{"compound": "InGaSe3", "space_group": "Cc", "system": "bands: hse06, direction: fastest, kelvin: 300, field: 100, length: 50, alpha: 0.43", "method": "ensemble Monte Carlo (on r2SCAN's valleys corrected by HSE06, with an input set by hand)", "remark": "with an input chosen by hand", "mean velocity of electrons over their first 50 nm at 100 kV/cm [10⁷ cm/s]": 3.52, "electron mobility along the field by Monte Carlo [cm²/(V s)]": 650}
{"compound": "orthorhombic AgGa₂AsS₂", "space_group": "Cmc2₁, No. 36", "method": "ensemble Monte Carlo (on r2SCAN's valleys corrected by HSE06)", "mean velocity of electrons over their first 50 nm at 100 kV/cm [10⁷ cm/s]": 3.43, "drift velocity of electrons at 100 kV/cm [10⁷ cm/s]": 1.12}
{"compound": "tetragonal LiCuIn₂Te₄", "space_group": "I4̄, No. 82", "system": "bands: hse06, direction: fastest, kelvin: 300, field: 100, length: 50, height: 0.5", "method": "ensemble Monte Carlo (on r2SCAN's valleys corrected by HSE06, with an input set by hand)", "remark": "with an input chosen by hand", "mean velocity of electrons over their first 50 nm at 100 kV/cm [10⁷ cm/s]": 3.27, "electron mobility along the field by Monte Carlo [cm²/(V s)]": 1200}
{"compound": "In4GaP5", "space_group": "I-4m2", "method": "ensemble Monte Carlo (on r2SCAN's valleys corrected by HSE06)", "mean velocity of electrons over their first 50 nm at 100 kV/cm [10⁷ cm/s]": 4.57, "drift velocity of electrons at 100 kV/cm [10⁷ cm/s]": 0.83}
{"compound": "tetragonal ordered Mg₀.₅Zn₀.₅S", "space_group": "P4̄m2, No. 115", "system": "bands: hse06, direction: fastest, kelvin: 300, field: 100, length: 50", "method": "ensemble Monte Carlo (on r2SCAN's valleys corrected by HSE06)", "mean velocity of electrons over their first 50 nm at 100 kV/cm [10⁷ cm/s]": 1.59, "electron mobility along the field by Monte Carlo [cm²/(V s)]": 340}
{"compound": "Cd4Te3Se", "space_group": "P-43m", "method": "ensemble Monte Carlo (on r2SCAN's valleys corrected by HSE06)", "mean velocity of electrons over their first 50 nm at 100 kV/cm [10⁷ cm/s]": 4.11, "drift velocity of electrons at 100 kV/cm [10⁷ cm/s]": 0.54}
{"compound": "tetragonal ordered Mg₀.₂₅Hg₀.₅Zn₀.₂₅Se", "space_group": "I4̄2m, No. 121", "system": "bands: hse06, direction: fastest, kelvin: 300, field: 100, length: 50, screening: 0.189", "method": "ensemble Monte Carlo (on r2SCAN's valleys corrected by HSE06, with an input set by hand)", "remark": "with an input chosen by hand", "mean velocity of electrons over their first 50 nm at 100 kV/cm [10⁷ cm/s]": 2.43, "electron mobility along the field by Monte Carlo [cm²/(V s)]": 310}
{"compound": "monoclinic ordered Hg₀.₄Zn₀.₆Se", "space_group": "C2, No. 5", "system": "bands: hse06, direction: fastest, kelvin: 300, field: 100, length: 50", "method": "ensemble Monte Carlo (on r2SCAN's valleys corrected by HSE06)", "mean velocity of electrons over their first 50 nm at 100 kV/cm [10⁷ cm/s]": 4.32, "electron mobility along the field by Monte Carlo [cm²/(V s)]": 1300}
{"compound": "orthorhombic MgIn₂S₄", "space_group": "Imma, No. 74", "system": "bands: hse06, direction: fastest, kelvin: 300, field: 100, length: 50, mass: 0.3", "method": "ensemble Monte Carlo (on r2SCAN's valleys corrected by HSE06, with an input set by hand)", "remark": "with an input chosen by hand", "mean velocity of electrons over their first 50 nm at 100 kV/cm [10⁷ cm/s]": 0.98, "electron mobility along the field by Monte Carlo [cm²/(V s)]": 150}
{"compound": "tetragonal ordered Mg₀.₅Cd₀.₅S", "space_group": "I4̄2d, No. 122", "method": "ensemble Monte Carlo (on r2SCAN's valleys corrected by HSE06)", "mean velocity of electrons over their first 50 nm at 100 kV/cm [10⁷ cm/s]": 1.52, "drift velocity of electrons at 100 kV/cm [10⁷ cm/s]": 1.74}
{"compound": "CdSiSe2S", "space_group": "C2221", "system": "bands: hse06, direction: fastest, kelvin: 300, field: 100, length: 50", "method": "ensemble Monte Carlo (on r2SCAN's valleys corrected by HSE06)", "mean velocity of electrons over their first 50 nm at 100 kV/cm [10⁷ cm/s]": 1.72, "electron mobility along the field by Monte Carlo [cm²/(V s)]": 270}
{"compound": "LiBO2", "space_group": "I-42d", "system": "bands: hse06, direction: fastest, kelvin: 300, field: 100, length: 50", "method": "ensemble Monte Carlo (on r2SCAN's valleys corrected by HSE06)", "mean velocity of electrons over their first 50 nm at 100 kV/cm [10⁷ cm/s]": 0.97, "electron mobility along the field by Monte Carlo [cm²/(V s)]": 220}
{"compound": "orthorhombic Sr₂SnO₄", "space_group": "Cmce, No. 64", "method": "ensemble Monte Carlo (on r2SCAN's valleys corrected by HSE06)", "remark": "with imaginary phonons left out", "mean velocity of electrons over their first 50 nm at 100 kV/cm [10⁷ cm/s]": 0.59, "drift velocity of electrons at 100 kV/cm [10⁷ cm/s]": 0.61}
{"compound": "monoclinic Zn₃SeS₂", "space_group": "Cc, No. 9", "method": "ensemble Monte Carlo (on r2SCAN's valleys corrected by HSE06)", "mean velocity of electrons over their first 50 nm at 100 kV/cm [10⁷ cm/s]": 2.52, "drift velocity of electrons at 100 kV/cm [10⁷ cm/s]": 1.23}
{"compound": "tetragonal ordered Ge₀.₅Si₀.₅S₂", "space_group": "P4̄m2, No. 115", "method": "ensemble Monte Carlo (on r2SCAN's valleys corrected by HSE06)", "mean velocity of electrons over their first 50 nm at 100 kV/cm [10⁷ cm/s]": 1.14, "drift velocity of electrons at 100 kV/cm [10⁷ cm/s]": 1.22}
{"compound": "monoclinic InAlSe₃", "space_group": "Cm, No. 8", "system": "bands: hse06, direction: fastest, kelvin: 300, field: 100, length: 50", "method": "ensemble Monte Carlo (on r2SCAN's valleys corrected by HSE06)", "mean velocity of electrons over their first 50 nm at 100 kV/cm [10⁷ cm/s]": 2.30, "electron mobility along the field by Monte Carlo [cm²/(V s)]": 430}
{"compound": "monoclinic ordered Hg₀.₄Zn₀.₆S", "space_group": "C2, No. 5", "system": "bands: hse06, direction: fastest, kelvin: 300, field: 100, length: 50", "method": "ensemble Monte Carlo (on r2SCAN's valleys corrected by HSE06)", "mean velocity of electrons over their first 50 nm at 100 kV/cm [10⁷ cm/s]": 2.57, "electron mobility along the field by Monte Carlo [cm²/(V s)]": 500}
{"compound": "monoclinic ordered CdIn₀.₅Al₀.₅SbTe", "space_group": "C2, No. 5", "system": "bands: hse06, direction: fastest, kelvin: 300, field: 100, length: 50", "method": "ensemble Monte Carlo (on r2SCAN's valleys corrected by HSE06)", "mean velocity of electrons over their first 50 nm at 100 kV/cm [10⁷ cm/s]": 4.27, "electron mobility along the field by Monte Carlo [cm²/(V s)]": 2800}
{"compound": "rhombohedral NaLaCd₂Te₂S₂", "space_group": "R3̄m, No. 166", "system": "bands: hse06, direction: fastest, kelvin: 300, field: 100, length: 50", "method": "ensemble Monte Carlo (on r2SCAN's valleys corrected by HSE06)", "mean velocity of electrons over their first 50 nm at 100 kV/cm [10⁷ cm/s]": 0.80, "electron mobility along the field by Monte Carlo [cm²/(V s)]": 310}
{"compound": "monoclinic CdZnInSbTe₂", "space_group": "Cc, No. 9", "system": "bands: hse06, direction: fastest, kelvin: 300, field: 100, length: 50", "method": "ensemble Monte Carlo (on r2SCAN's valleys corrected by HSE06)", "mean velocity of electrons over their first 50 nm at 100 kV/cm [10⁷ cm/s]": 4.95, "electron mobility along the field by Monte Carlo [cm²/(V s)]": 2800}
{"compound": "rhombohedral ordered ZnTe₀.₅Se₀.₅", "space_group": "R3m, No. 160", "method": "ensemble Monte Carlo (on r2SCAN's valleys corrected by HSE06)", "mean velocity of electrons over their first 50 nm at 100 kV/cm [10⁷ cm/s]": 3.28, "drift velocity of electrons at 100 kV/cm [10⁷ cm/s]": 0.77}
{"compound": "trigonal ordered InSb₀.₁₂₅P₀.₈₇₅", "space_group": "P3m1, No. 156", "system": "bands: hse06, direction: fastest, kelvin: 300, field: 100, length: 50", "method": "ensemble Monte Carlo (on r2SCAN's valleys corrected by HSE06)", "mean velocity of electrons over their first 50 nm at 100 kV/cm [10⁷ cm/s]": 4.72, "electron mobility along the field by Monte Carlo [cm²/(V s)]": 4800}
{"compound": "tetragonal Li₃InP₂", "space_group": "I4̄2d, No. 122", "method": "ensemble Monte Carlo (on r2SCAN's valleys corrected by HSE06)", "mean velocity of electrons over their first 50 nm at 100 kV/cm [10⁷ cm/s]": 1.11, "drift velocity of electrons at 100 kV/cm [10⁷ cm/s]": 1.15}
{"compound": "rhombohedral ordered Mg₀.₅Cd₀.₅Te", "space_group": "R3m, No. 160", "system": "bands: hse06, direction: fastest, kelvin: 300, field: 100, length: 50", "method": "ensemble Monte Carlo (on r2SCAN's valleys corrected by HSE06)", "mean velocity of electrons over their first 50 nm at 100 kV/cm [10⁷ cm/s]": 3.19, "electron mobility along the field by Monte Carlo [cm²/(V s)]": 740}
{"compound": "tetragonal ordered Cd₀.₈Zn₀.₂S", "space_group": "I4̄, No. 82", "system": "bands: hse06, direction: fastest, kelvin: 300, field: 100, length: 50", "method": "ensemble Monte Carlo (on r2SCAN's valleys corrected by HSE06)", "mean velocity of electrons over their first 50 nm at 100 kV/cm [10⁷ cm/s]": 2.42, "electron mobility along the field by Monte Carlo [cm²/(V s)]": 540}
{"compound": "tetragonal MgInGaSnP₄", "space_group": "I4̄, No. 82", "method": "ensemble Monte Carlo (on r2SCAN's valleys corrected by HSE06)", "mean velocity of electrons over their first 50 nm at 100 kV/cm [10⁷ cm/s]": 2.83, "drift velocity of electrons at 100 kV/cm [10⁷ cm/s]": 0.87}
{"compound": "tetragonal Li₂In₄AlAs₃Se₄", "space_group": "I4̄m2, No. 119", "system": "bands: hse06, direction: fastest, kelvin: 300, field: 100, length: 50", "method": "ensemble Monte Carlo (on r2SCAN's valleys corrected by HSE06)", "mean velocity of electrons over their first 50 nm at 100 kV/cm [10⁷ cm/s]": 3.94, "electron mobility along the field by Monte Carlo [cm²/(V s)]": 1500}
{"compound": "orthorhombic MgInAlS₄", "space_group": "Imma, No. 74", "system": "bands: hse06, direction: fastest, kelvin: 300, field: 100, length: 50", "method": "ensemble Monte Carlo (on r2SCAN's valleys corrected by HSE06)", "mean velocity of electrons over their first 50 nm at 100 kV/cm [10⁷ cm/s]": 1.28, "electron mobility along the field by Monte Carlo [cm²/(V s)]": 240}
{"compound": "monoclinic ZnIn₂SeS₃", "space_group": "P2/m, No. 10", "method": "ensemble Monte Carlo (on r2SCAN's valleys corrected by HSE06)", "mean velocity of electrons over their first 50 nm at 100 kV/cm [10⁷ cm/s]": 1.70, "drift velocity of electrons at 100 kV/cm [10⁷ cm/s]": 0.94}
{"compound": "monoclinic Cd₂Si₃Se₆S₂", "space_group": "P2, No. 3", "system": "bands: hse06, direction: fastest, kelvin: 300, field: 100, length: 50", "method": "ensemble Monte Carlo (on r2SCAN's valleys corrected by HSE06)", "mean velocity of electrons over their first 50 nm at 100 kV/cm [10⁷ cm/s]": 0.97, "electron mobility along the field by Monte Carlo [cm²/(V s)]": 160}
{"compound": "tetragonal ordered Hg₀.₅Zn₀.₅S", "space_group": "I4̄2d, No. 122", "system": "bands: hse06, direction: fastest, kelvin: 300, field: 100, length: 50", "method": "ensemble Monte Carlo (on r2SCAN's valleys corrected by HSE06)", "mean velocity of electrons over their first 50 nm at 100 kV/cm [10⁷ cm/s]": 2.76, "electron mobility along the field by Monte Carlo [cm²/(V s)]": 550}